Compound, Case, Method, Vacuum work function [eV]
indium nitride, "slab model of the (110) surface, approx. thickness 8 Å, Al instead of the outermost In", DFT-PBEsol, 5.0